## bare monoclinic-phase HfO2 (001) substrate, O atom (bonded to Ru) of intact adsorbed RuO4, coverage 0.95 per nm²
HSE06 ΔSCF on r2SCAN+rVV10 geometries results
remark: not checked against measurements; the surface is metastable, as it has a lower form; a bond of the surface opens; less sure, as electrons probably drifted into a level that the hole pulls down
E_B(O 1s) − E_B(O 1s, O bonded to Ru in RuO4 gas): -1.30 eV

## a-In–Ga–Zn–O with cation ratio In:Ga:Zn = 10:1:1, O atom (neighbours In at 2.13 Å (which has 5 O), In at 2.14 Å (5 O), In at 2.29 Å (5 O), In at 2.29 Å (5 O); 2.79 Å from the defect) at an O vacancy (charge +2; the missing O was bonded to 3 In and 1 Zn; nearest metals In at 2.0 Å, Zn at 2.2 Å, In at 2.2 Å, In at 2.9 Å and Zn at 3.1 Å)
DFT (r2SCAN) results
remark: such values missed their lab check; a learned potential made the glass; includes a lasting rearrangement of the glass
oxygen-17 quadrupolar coupling C_Q: 2.39 MHz
electric-field-gradient (EFG) asymmetry η: 0.39

## wurtzite GaN [P63mc], Fe on Ga's site next to Ge on Ga's site, charge +1, spin 5/2, about Cs symmetry, nucleus: N with 1 Ge at 1.88 Å, 2 Ga at 1.98 Å and 1 Fe at 2.01 Å, 2.01 Å from the atom with the most spin
PBEsol on HSE06 geometries results
¹⁴N Fermi contact hyperfine constant: 4.27 MHz
dipolar hyperfine coupling T of ¹⁴N (A∥ = A_iso + 2T): 1.02 MHz
¹⁴N quadrupole coupling constant e²qQ/h: 1.34 MHz
site spin magnetisation (Voronoi-cell integration): 0.165 electrons

## tungsten silicide [I4/mmm], hafnium substitutional on silicon (HfSi)
DFT (r2SCAN) results
QTAIM atomic charge q(Hf): 1.43 e
μ(Hf): 0 μ_B
defect relaxation volume: 11.4 Å3
closest Hf-Si contact: 2.66 Å
closest Hf-W contact: 2.67 Å

## initially bare Rh(111), after adsorbing 16.1 S per nm², reaction S(g) → S(surface), 0.75 nm² cell
RPBE//r2SCAN+rVV10 results
remark: r2SCAN+rVV10 missed its lab check; a rebuilt layer, which a real surface needn't reach; r2SCAN+rVV10's magnetism here may be an artefact
mean differential reaction energy over the range from zero to this coverage: -3.78 eV

## V_Si near the Si3N4/Si(001) interface, 3.8 Å into the Si from interface 1, at a site bonded to 4 Si
DFT (r2SCAN) results
remark: one site in one model; the defect moves or rebonds away from this site; includes a wider rearrangement of the stack; its rebonding leaves an atom further out short of a bond; not converged with the cell's size; the same calculation in HSE06 missed its lab check
(-1/-2) charge transition level above the Si VBM: 0.73 eV

## parallel heterobilayer of MgBr2 on ZrSe2 with AbC BcA stacking, sites lettered from the bottom, anions in capitals, strained to a common lattice
rev-vdW-DF2 results
remark: not checked against measurements; sensitive to the choice of valence shells
bilayer energy minus that of the AbC AbC stacking sequence: 12.67 meV per unit cell
interlayer distance between facing atomic planes: 3.245 Å

## aqueous [Cd(CH2N5)(OH)(H2O)4], distorted octahedral, singlet, ligand bound by 1 ring N; ligand, in any protonation state: 5-aminotetrazolate
ωB97M-V/SMD//B3LYP-D4 with no outer waters results
Cd–N(ring) WBI: 0.20
WBO(Cd–OH): 0.28
Cd–OH2 Wiberg bond index: 0.06

## the reaction Ni(CH2CHCH2)2* → Ni(CH2CHCH2)* + CH2CHCH2* on Ni/Si-terminated NiSi(111) precovered with 5.2 Cl per nm², 1.16 nm² cell
rev-vdW-DF2 results
remark: this method missed its lab check on clean surfaces' barriers; the layer rearranges into a higher form than its reference, and a lower one may exist; the search may have missed a lower arrangement of the layer; it binds differently on the clean surface
E_TS(covered) − E_TS(clean), both relative to the gas phase: 1.08 eV

## an O dangling bond (backed by one Al and one H) with Cl in place of the O near the interface of amorphous Al2O3 on monolayer WSe2, 0.8 Å into the amorphous Al2O3 from interface 2
HSE06+D3(BJ) results
remark: one site in one model
total spin moment in charge state 0: 0.00 μ_B
nearest-neighbor distance of the Cl atom, to Al, charge state 0: 2.182 Å
atomic charge of Cl in the intrinsic atomic orbital basis, charge state 0: -0.39 e

## Sc-doped zinc-blende Zn0.67Mg0.33O (4.17% of cation sites) with 2.08% compensating cation vacancies, stress-free, one quasi-random Zn29Mg16Sc2O48 cell
HSE06 on r2SCAN+rVV10 geometries results
remark: not checked against measurements
valence band top measured from that of the wurtzite phase, using anion alignment: 0.02 eV
conduction-band offset relative to the wurtzite phase, aligned at the anions: -0.16 eV

## zirconium(IV) silicate [I41/amd], aluminum substitutional on silicon (AlSi), charge 0, spin 1/2, about Cs symmetry, nucleus: Si with 4 O at 1.62 to 1.64 Å, 3.98 Å from the atom with the most spin
PBEsol on HSE06 geometries results
remark: a lower, rearranged state exists; the isotropic part lacks core polarization
²⁹Si isotropic hyperfine coupling constant: 0.66 MHz
²⁹Si dipolar hyperfine coupling T (A∥ = a_iso + 2T): -0.13 MHz